{"compound": "CH₃CH(CH₃)OH* dissociation to CH₃C(CH₃)OH* and H* on the Rh(111) surface at a Cp precoverage of 1.9 nm⁻²", "system": "surface cell area 1.57 nm²", "method": "RPBE//rev-vdW-DF2", "remark": "the reactant is unbound in this method, so this means little", "activation barrier relative to the adsorbed reactant [eV]": 1.03}
{"compound": "I-terminated Si(100)-(2×1), one I per dimer atom", "system": "etch step F(g) → F (on its neighbour Si), with none of the surface's bonds parted (the first reaction of F• near the Si-Si dimer bond of (*Si)2(*SiI)SiI), 1.18 nm² surface cell", "method": "r2SCAN+rVV10", "remark": "includes the strain of a crowded layer; its electronic state is in doubt", "ΔE_ZPE for the reaction, from isolated reactants to product [eV]": 0.05}
{"compound": "amorphous Ga2O3", "system": "O atom (bonded to 3 Ga; 3.71 Å from the defect) at an O vacancy holding two H (charge +2; as one H on metal and a hydroxyl; the missing O was bonded to 3 Ga; nearest metals Ga at 1.9 Å, Ga at 2.3 Å, Ga at 2.5 Å, Ga at 2.7 Å and Ga at 2.9 Å)", "method": "HSE06 on r2SCAN geometries", "remark": "such values missed their lab check; a learned potential made the glass; the sign means little, as η is near 1", "electric quadrupole coupling constant C_Q of the O-17 nucleus [MHz]": 4.71}
{"compound": "clean (0001) surface of ruthenium", "system": "band of the in-plane vibration of H bonded to three Ru (the lower in wavenumber of 2 such; 2 modes per cell) at the reacting site after the step SiH2* → SiH* + H* (earlier: SiH4 dissociates at its bond to H, then the fragment gives H to the face), cell area 1.0 nm²", "method": "r2SCAN+rVV10", "remark": "not checked against measurements; one H had left the Si atom beforehand, which the equation doesn't show; the product may have lower forms", "infrared band strength per cell for out-of-plane polarisation [km/mol]": 0.0}
{"compound": "hydroxylated α-Al2O3(0001), with 15.3 bridging OH per nm²", "system": "band of the Mo-F stretch of F bonded to Mo (mixed with the Al-O stretch of OH bonded to two Al; the lower in wavenumber of 2 such; one mode per cell) at the reacting site before the step O-H* + O-MoF5* → (O)2MoF4* + HF (earlier: MoF6 binds at O-H and loses F as HF), 1.4 nm² cell", "method": "PBEsol", "average bond length for the stretching mode [angstrom]": 1.896}
{"compound": "cubic indium oxide", "system": "nearest-neighbor Zr(In)–Mg(In) pair, charge +1, spin 1/2, on the In site with 6 O at a mean 2.18 Å and the In site with 6 O at a mean 2.19 Å, about C1 symmetry, nucleus: Mg with 6 O at 2.12 to 2.20 Å, part of the defect, 2.19 Å from the atom with the most spin", "method": "r2SCAN on HSE06 geometries", "e²qQ/h for ²⁵Mg [MHz]": 5.58, "N↑ − N↓ in the atom's Voronoi cell [electrons]": -0.005}
{"compound": "orthorhombic antimony selenide", "space_group": "Pnma", "system": "point defect Ag(Sb), Wyckoff position 4c, coordinated by 6 Se at an average distance of 2.95 Å", "method": "r2SCAN+rVV10", "remark": "a lower state may be missing; the spin is unsure", "number of unpaired spins in charge state 0": 0.0, "number of unpaired spins in charge state -1": 1, "number of unpaired spins in charge state -2": 0.0, "local magnetic moment on the Ag atom in charge state -1, within its PAW sphere [μ_B]": 0.14}
{"compound": "In-Ga-Zn oxide (amorphous, 2:3:1 metal atomic ratio)", "system": "O atom (bonded to 2 Ga and 1 Zn; 3.16 Å from the defect) at interstitial H (charge +1; as a hydroxyl; nearest metals Zn at 2.5 Å, In at 2.7 Å, Zn at 2.7 Å, In at 2.8 Å and Ga at 3.1 Å)", "method": "HSE06 on r2SCAN geometries", "remark": "such values missed their lab check; a learned potential made the glass; includes a lasting rearrangement of the glass", "electric quadrupole coupling constant C_Q of the O-17 nucleus [MHz]": 4.68}
{"compound": "niobium disilicide (NbSi₂)", "space_group": "P6₂22", "system": "point defect Bi(Nb), chemical potentials bounded by the elemental phases or spontaneous vacancy formation, competing compounds not considered", "method": "PBEsol on r2SCAN geometries", "remark": "not checked against measurements", "defect formation energy of dissolved Bi, Nb-rich chemical potentials, bulk Bi reference [eV]": 6.18, "defect formation energy of dissolved Bi, Si-rich chemical potentials, bulk Bi reference [eV]": 4.20}
{"compound": "SiHI₂ on the Ni-terminated (100) surface of δ-Ni₂Si (axes b < a < c) bearing 13.4 Si atoms per nm²", "system": "surface cell area 1.05 nm²", "method": "r2SCAN+rVV10//rev-vdW-DF2", "remark": "the same calculation in rev-vdW-DF2 missed its lab check on clean surfaces; the surface itself rearranges", "ΔE_form with HI, SiH₄ and H₂ gases as the energy reference [eV]": -3.02}
{"compound": "intralayer Co interstitial in free-standing monolayer 1T-HfS₂", "method": "rev-vdW-DF2", "remark": "the same atoms are lower as another defect; not checked against measurements", "binding energy of the free neutral atom to the sheet (positive if bound) [eV]": 3.93}
{"compound": "Si2N2O", "space_group": "Cmc21", "system": "B on Si's site next to C on N's site, charge -1, spin 1/2, about C1 symmetry, nucleus: Si with 1 O at 1.63 Å and 3 N at 1.70 to 1.74 Å, 4.2 Å from the atom with the most spin", "method": "r2SCAN on HSE06 geometries", "N↑ − N↓ in the atom's Voronoi cell [electrons]": 0.003}
{"compound": "clean (111) surface of aluminum", "system": "Co atom (in C5H5Co; bonded to 5 C, and to 4 Al of the surface) of the adsorbed product of the step CoCp2 → Co(C5H5)* + C5H5*, 0.91 nm⁻² coverage", "method": "r2SCAN ΔSCF on r2SCAN+rVV10 geometries", "remark": "not checked against measurements; the product may have lower forms; less sure for a transition metal in a compound", "core-level Co 2p3/2 binding-energy shift (relative to Co bonded to 7 C in gaseous CoCp(CO)2, after adding the adsorbate-free surface's work function) [eV]": -3.91, "initial-state part of the Co 2p3/2 shift (relative to Co bonded to 7 C in gaseous CoCp(CO)2, after adding the adsorbate-free surface's work function) [eV]": -0.70, "final-state (screening) part of the Co 2p3/2 shift (relative to Co bonded to 7 C in gaseous CoCp(CO)2, after adding the adsorbate-free surface's work function) [eV]": -3.21}
{"compound": "a shorted capacitor of tetragonal (P4mm) PbZr0.5Ti0.5O3 (001) between TiN(001) electrodes", "system": "16 cation planes thick, ending in (Zr,Ti)O2 below and PbO above, ordered alloy, rock-salt TiN strained to fit the film, abrupt single-domain model, polarized toward the top interface, at the interface that the polarization points away from", "method": "r2SCAN+rVV10", "remark": "not checked against measurements; the electrode is strained by up to 5.5%", "film–electrode spacing, measured from the outermost cations to the first electrode plane [angstrom]": 2.45, "corrugation of the electrode plane nearest the film [angstrom]": 0.22, "area-normalized Bader charge of the adjacent half-electrode [e/nm²]": 3.06, "average net Bader charge of the outermost O in the film [e]": -1.28, "maximum protrusion of film oxygen beyond the film's outermost cations [angstrom]": 0.40}
{"compound": "monoclinic hafnium oxide", "space_group": "P2₁/c", "system": "nearest-neighbor S(O)–Mg(Hf) pair, charge -1, spin 1/2, on the O site with 3 Hf at a mean 2.08 Å, about C1 symmetry, nucleus: Hf with 7 O at 2.05 to 2.27 Å and 1 S at 2.88 Å, 2.88 Å from the atom with the most spin", "method": "r2SCAN on HSE06 geometries", "remark": "this charge is never the stable one", "N↑ − N↓ in the atom's Voronoi cell [electrons]": -0.007}
{"compound": "the reaction H2O* + Cl* → HCl* + OH* on Mo(110) precovered with 5.3 Cl per nm²", "system": "1.12 nm² cell", "method": "harmonic transition-state theory on RPBE//rev-vdW-DF2", "remark": "the layer rearranges into a higher form than its reference, and a lower one may exist; the saddle has no imaginary mode on a rigid slab", "log10 of the forward rate constant in s⁻¹ at 200 °C, per site at unit coverages": 4.3, "log10 of the forward rate constant in s⁻¹ at 300 °C, per site at unit coverages": 5.9, "log10 of the forward rate constant in s⁻¹ at 400 °C, per site at unit coverages": 6.9}
{"compound": "iridium (Ir)", "space_group": "Fm-3m", "system": "(3 3 -1)-oriented surface, miscut from (110), without reconstruction", "method": "r2SCAN+rVV10 on rescaled PBEsol geometries", "remark": "not checked against measurements", "work function [eV]": 5.13}
{"compound": "the aqueous cleavage of the Si-O bond of Si-OH at a bridgehead of the cage Si(OSiH2O)3SiH (a cluster model of SiO2) by OH⁻", "system": "3 further explicit waters, etchant at 1 mol/L, associative path", "method": "ωB97M-V/SMD//B3LYP-D4", "remark": "this method missed its lab check", "contribution of the gas-phase electronic energy to Δ‡G at T = 25 °C [kJ/mol]": 57.8, "implicit solvation term in ΔG‡ (25 °C) [kJ/mol]": 14.2, "zero-point energy contribution to the Gibbs free energy of activation at 25 °C [kJ/mol]": -7.3, "thermal enthalpy part of the Gibbs energy barrier at 25 °C [kJ/mol]": -3.6, "entropy term (-TΔS) of the free energy barrier at 25 °C [kJ/mol]": 8.5}
{"compound": "substitutional Ir at a top-layer Si site of the Si/Ti-terminated TiSi(210) surface", "system": "in the b < c < a setting", "method": "r2SCAN+rVV10 on rescaled rev-vdW-DF2 geometries", "remark": "the same calculation in rev-vdW-DF2 missed its lab check on pure metals", "ΔE_sub (Ir from Ir(s), Si to Si(s)) [eV]": 1.17, "segregation energy ΔE_seg referenced to a like site 5.0 Å beneath the surface (negative values favour this site) [eV]": 0.47}
{"compound": "4H-SiC", "space_group": "P63mc", "system": "Sc on Si's site next to interstitial F, in its lowest form at each charge", "method": "DD-r2SCAN", "remark": "not checked against measurements", "(+1/0) CTL above the VBM [eV]": 0.65, "pressure coefficient of ε(+1/0) − EV [meV/GPa]": 7, "pressure dependence of the (+1/0) level depth below EC, d(EC − ET)/dP [meV/GPa]": -4}
{"compound": "gaseous Ag(CO)", "system": "name: carbonylsilver", "method": "G0W0@ωB97X-D3(BJ)//ωB97X-D3(BJ)", "remark": "not checked against measurements", "binding energy of occupied level 7 counted down from the HOMO, degenerate levels counted once [eV]": 35.7}
{"compound": "gaseous IrOCl", "system": "name: chlorooxoiridium", "method": "binary-encounter-Bethe (BEB) theory on G0W0 levels//ωB97X-D3(BJ)", "remark": "not checked against measurements", "total ionization cross section at an incident electron energy of 70 eV [Å²]": 10.4, "total ionization cross section at an incident electron energy of 100 eV [Å²]": 10.2, "total ionization cross section at an incident electron energy of 200 eV [Å²]": 8.34, "total ionization cross section at an incident electron energy of 500 eV [Å²]": 5.02, "total ionization cross section at an incident electron energy of 1000 eV [Å²]": 3.07}
{"compound": "anatase titanium dioxide", "system": "point defect Co(Ti), charge 0, spin 1/2, about C2v symmetry, nucleus: Co with 6 O at 1.77 to 1.92 Å, part of the defect and with the most spin", "method": "PBEsol on HSE06 geometries", "remark": "not checked against measurements; a lower, rearranged state exists", "quadrupolar coupling constant CQ of ⁵⁹Co [MHz]": -118}
{"compound": "added oxygen atom in amorphous Ta₃₉Al₁₄N₄₇", "system": "in one cell, at the most stable site, with nearby atoms Al 1.82, Ta 2.08, Ta 2.15, Ta 2.17 Å away, without zero-point energy", "method": "r2SCAN", "remark": "not checked against measurements; the glass itself settled at a site, which makes this unsure; a most stable site has a host atom moved to another place, and a lower one may have been missed; a learned potential made the glass", "solution energy per atom at the energetically most favourable site, relative to spin-triplet O₂(g) [eV]": -4.72}
{"compound": "α-quartz SiO₂(0001) carrying 9.7 F per nm²", "system": "etch step (*O)SiF3 + Cl(g) → *O• + SiClF3(g) (Cl• breaking the last Si-O back bond, from the Si side; once the site has reacted with 1 HF), 1.44 nm² surface cell", "method": "HSE06-D3(BJ)//r2SCAN+rVV10 with a ωB97M-V cluster correction", "remark": "not checked against measurements", "desorption energy of the volatile product [eV]": 0.43}
{"compound": "In-Ga-Zn oxide (amorphous, 3:1:1 metal atomic ratio)", "system": "O atom (bonded to 3 In and 1 Ga; 3.92 Å from the defect) at an O vacancy with one H 3.6 Å away (charge -1; as H on metal; the missing O was bonded to 3 In; the metals nearest to the vacant site are Ga at 1.7 Å, In at 1.7 Å, In at 2.3 Å, In at 3.1 Å and In at 3.1 Å)", "method": "HSE06 on r2SCAN geometries", "remark": "such values missed their lab check; a learned potential made the glass; it may ionize in a larger cell; metals trap two of the electrons, and in HSE06 such forms are almost never as stable as charge +1", "electric quadrupole coupling constant C_Q of the O-17 nucleus [MHz]": 1.92}
{"compound": "the reaction Ru(chd)(CO)3* → Ru(chd)(CO)2* + CO* on Al-terminated RuAl(100) precovered with 4.3 C2H5 per nm²", "system": "1.61 nm² cell, chd: 1,3-cyclohexadiene", "method": "RPBE//rev-vdW-DF2", "remark": "the saddle has no imaginary mode on a rigid slab; DFT didn't follow the whole path; the reactant is unbound in this method, so this means little", "activation barrier relative to the adsorbed reactant [eV]": 3.44}
{"compound": "wurtzite aluminum nitride", "space_group": "P6₃mc", "system": "nearest-neighbor Ge(Al)–C(N) pair, charge -1, spin 1/2, about Cs symmetry, nucleus: Ge with 1 C at 1.91 Å and 3 N at 2.02 to 2.05 Å, part of the defect and with the most spin", "method": "HSE06", "remark": "this charge is never the stable one; the isotropic part lacks core polarization", "⁷³Ge isotropic HF parameter a [MHz]": -505, "anisotropic ⁷³Ge hyperfine coupling constant b (A∥ = a + 2b) [MHz]": -10.3}
{"compound": "GaF3(01-12) with one added GaF3 unit", "system": "ligand transfer F* + SiCl2(CH3)2 → Cl* + SiFCl(CH3)2, which hands Cl to the added Ga atom (originally bonded to 6 F), 2.01 nm² cell", "method": "transition-state theory on ωB97M-V//r2SCAN+rVV10", "remark": "r2SCAN+rVV10 missed its lab check on barriers; a bond has opened before the start, over an unknown barrier; a higher saddle may lie on the way; the barrier may be largely the molecule's release from another site", "log10 of the rate constant (s⁻¹) from the adsorbed state at 150 °C": -1.7, "log10 of the rate constant (s⁻¹) from the adsorbed state at 250 °C": 1.1, "log10 of the rate constant (s⁻¹) from the adsorbed state at 350 °C": 2.9}
{"compound": "HfO₂/SiO₂/Si(001)", "system": "O atom (bonded to 3 Hf at 1.97 to 2.08 Å; 3.0 Å from the defect's centre; 0.6 Å into the amorphous HfO2 from the SiO2/HfO2 interface nearest the channel's upper face) at an O vacancy (charge +2; 1.6 Å into the amorphous HfO2 from the SiO2/HfO2 interface nearest the channel's upper face) in a stack", "method": "HSE06 ΔSCF", "remark": "atoms' shifts narrowly missed their lab check; one small model of the interface; includes a wider rearrangement of the stack; atoms move off their sites; the defect has rebonded away from its first site; a final state kept from drawing electrons into an empty level; includes this model's interface dipole; not converged with the cell's size", "O 1s core-level shift relative to the mean binding energy inside the defect-free amorphous SiO₂ on the channel's upper face [eV]": -0.76}
{"compound": "the aqueous conversion of [Ce(C4H4O6)(OH)(H2O)6] (square antiprismatic, doublet, ligand bound by 1 carboxyl O, protonated at alcohol O ×2) to [Ce(C4H4O6)(OH)(H2O)5] (pentagonal bipyramidal, doublet, ligand bound by 1 carboxyl O, protonated at alcohol O ×2)", "system": "balanced by liquid water; ligand, in any protonation state: L-tartrate", "method": "ωB97M-V/SMD//B3LYP-D4 with 12 explicit outer waters and a learned potential's vibrations", "remark": "not checked against measurements; unsure by about 10 kJ/mol", "standard Gibbs free energy change at 25 °C [kJ/mol]": 33.0}
{"compound": "ZrO₂:(La,W) in the polar Pca2₁ phase, on 6.25% and 3.12% of cation sites respectively", "system": "all stresses relaxed to zero, one SQS model Zr₂₉La₂WO₆₄, homogeneous (not domain-wall) switching with polar and spacer layers swapped", "method": "r2SCAN+rVV10", "remark": "not checked against measurements", "switching barrier Eb [meV per formula unit]": 28.2, "E_reversed − E_initial (dopants fixed in place) [meV per formula unit]": 2.5, "half the switched polarization along c [μC cm⁻²]": 51.4}